We ran optB88-vdW on a neutral tellurium vacancy (site 3 of 4) in monoclinic Zr$_{3}$TiTe$_{8}$ [C2/m, #12] (24-site supercell) and found that its electronic density of states near the Fermi level (within about 0.4 eV) is 0.530 states/eV per atom.

We ran HSE06 on monoclinic Li$_{3}$Lu$_{3}$Se$_{5}$S [Cm, #8] and found that its isotropic shear modulus μ (Hill approximation) is 28.97 GPa, its Young's modulus (Voigt–Reuss–Hill average) is 71.84 GPa, its ΔE$_{mix}$ vs. R$\bar{3}$m LiLuS$_{2}$ and R$\bar{3}$m LiLuSe$_{2}$ is 3.391 meV atom⁻¹, its Poisson's ratio (Voigt–Reuss–Hill average) is 0.240, its longitudinal sound velocity v$_{l}$ (polycrystalline) is 3.699 km/s and its transverse wave speed c$_{T}$ in a polycrystalline solid is 2.164 km/s.

We ran PBEsol on the (100) surface plane of tetragonal InAl$_{2}$NP$_{2}$ [I$\bar{4}$m2, #119] (9.4 Å slab) and found that its CBM depth below vacuum is 4.28 eV.

We ran rVV10 on a neutral Te vacancy (site 1 of 3) in In2Ga2SeTe3 [P3m1] (32-atom cell) and found that its average outward relaxation of the first-neighbor shell around the defect is -0.336 Å and its largest displacement of a host atom is 0.357 Å.

When orthorhombic Nb$_{2}$TiVO$_{8}$ [Imm2, #44] is calculated with mBEEF, the electronic density of states near the Fermi level (within about 0.4 eV) is 0.331 states/eV per atom, the spin polarization near E$_{F}$ is 75.59 % and the largest on-site spin moment is 2.226 μB.

We ran PBEsol on the (100) surface plane of monoclinic TiTa$_{2}$W$_{2}$Mo$_{4}$ [C2/m, #12] (19.2 Å slab) and found that its electronic density of states near the Fermi level (within about 0.2 eV) is 0.686 states/eV per atom.

When the (110) surface plane of triclinic Y$_{3}$CuO$_{6}$ [P$\bar{1}$, #2] (5.8 Å slab) is calculated with r2SCAN+D3(BJ) (remark: doubtful: it includes the strain energy of another functional's geometry), the specific surface energy is 1.18 J/m^2.

When a neutral bromine vacancy (6-fold site) in orthorhombic Rb$_{2}$GeClBr$_{3}$ [Immm, #71] (35-site supercell) is calculated with PBEsol, the average outward relaxation of the first-neighbor shell around the defect is -0.413 Å and the largest displacement of a host atom is 0.413 Å.

When the (100) surface plane of tetragonal PbSn$_{4}$S$_{5}$ [I4, #79] (13.7 Å slab) is calculated with MACE-MPA-0 (machine-learned potential), the specific surface energy is 0.12 J/m^2.

We ran r2SCAN on monoclinic silicon carbide (SiC) [Cm, #8] and found that its lattice parameter a is 23.04 Å, its cell length b is 2.998 Å, its c-axis lattice parameter is 4.353 Å and its conventional unit-cell parameter β is 100.5 deg.

We ran r2SCAN on cubic Pu$_{4}$AsP$_{3}$ [Pm$\bar{3}$m, #221] and found that its electronic density of states near the Fermi level (within about 0.4 eV) is 1.315 states/eV per atom, its spin polarization near E$_{F}$ is 95.94 %, its largest on-site spin moment is 4.739 μB and its ΔE$_{mix}$ vs. Fm$\bar{3}$m PuAs and Fm$\bar{3}$m PuP is -8.723 meV atom⁻¹.

We ran BEEF-vdW on a sheet of Sn2S3 [P21/m] (2 layers) and found that its CBM depth below vacuum is 4.94 eV. In experiments on Sn2S3 (Pnma), the electron affinity is 3.56 eV (single crystal, 300 K, XPS and IPES).

When the (11$\bar{2}$0) surface plane of trigonal palladium metaarsenate (PdAs$_{2}$O$_{6}$) [P$\bar{3}$1m, #162] (4.9 Å slab) is calculated with PBEsol, the CBM depth below vacuum is 5.72 eV.

When SnSiGeSe6 [C2] is calculated with PET-MAD-S 1.6+D3(BJ) (machine-learned potential), the K$_{0}$ is 24 GPa.

When a palladium substitutional on nickel in triclinic Co$_{6}$PtNi$_{2}$Al$_{3}$ [P$\bar{1}$, #2] (1 of 4 replaced) is calculated with LDA, the electronic density of states near the Fermi level (within about 0.4 eV) is 1.208 states/eV per atom, the spin polarization near E$_{F}$ is -46.13 %, the net magnetic moment of the simulation cell (spin only) is 15.58 μB and the largest on-site spin moment is 1.209 μB.

When the (11$\bar{2}$0) surface plane of rhombohedral RbAu$_{3}$Si [R3m, #160] (6.8 Å slab) is calculated with SevenNet-0 (machine-learned potential), the specific surface energy is 0.45 J/m^2.